(100) CaMgSi2P4 surface (I-4, no. 82), 9.5 Å film
functional: optB88-vdW
calculated smallest valence-to-conduction band gap at the same k-point: 0.735 eV

VSnS4 (C2/m, no. 12), nanosheet, 2 layers
functional: PBEsol+DMFT
long-time d-shell moment in the paramagnet (maximum over sites): 0.657 μ_B
max. instantaneous d moment: 1.855 μ_B
m*/m_band: 1.530

Tl2ZrBr6 (R-3, no. 148), Pb_Tl, 1 in 8
functional: HSE06
calculated widest gap in the density of states around E_F: 3.303 eV
calculated highest occupied to lowest unoccupied eigenvalue gap: 0.000 eV
total spin moment per cell: 1 μ_B
largest on-site spin moment: 0.177 μ_B

In3Ga3S2Te4 (Cm, no. 8), nanosheet, 3 layers
functional: HSE06+D3
IP: 5.58 eV

Na2SnF6 (P-31m), Hg substituting for Na, 1 in 6
functional: MS-B86bl
calculated widest gap in the density of states around E_F: 2.734 eV
calculated highest occupied to lowest unoccupied eigenvalue gap: 0.000 eV

layered perovskite Sr2RuO4 (I4/mmm), Na substituting for Sr, 1 in 10
functional: HSE06
DOS near E_F (about ±0.4 eV): 0.350 states/eV per atom

ordered Cd0.25Zn0.75Se0.25Te0.75 (R3m, no. 160), I_Te (site 3 of 3), 1 in 12
functional: SevenNet-0 (machine-learned potential)
ΔE_sub: -0.19 eV

(0001) RuNi2Cu2 surface (R-3m, no. 166), 10.2 Å film
functional: GGA-PBEsol
DOS near E_F (about ±0.2 eV): 0.859 states/eV per atom

Zr3W3C5 (Cm, no. 8)
functional: r²SCAN
lattice constant a: 5.525 Å
length of lattice vector b: 9.554 Å
lattice parameter c: 5.552 Å
angle between the a and c axes of the conventional cell: 109.6 deg

SnZrGe2O7 (C2, no. 5), neutral V_O (site 2 of 4), 33-atom cell
functional: WC
calculated widest gap in the density of states around E_F: 2.362 eV
calculated highest occupied to lowest unoccupied eigenvalue gap: 2.362 eV

(010) ordered Mg0.5Hg0.5S surface (Pmc2_1, no. 26), 21.0 Å film
functional: HSE06
CBM depth below vacuum: 4.49 eV

Ir7Rh3 (P-1, no. 2), Pt_Rh (next to 12 Ir), 1 in 9
functional: GGA-PBEsol
DOS near E_F (about ±0.4 eV): 1.077 states/eV per atom